Q: What does DFT (r2SCAN) give for the (11-20) surface of B14O [No. 160]?
A: The IP is 5.31 eV.

Q: What does r2SCAN+rVV10 give for the (111) surface of CsTlF3 [No. 225]?
A: The IP is 5.24 eV.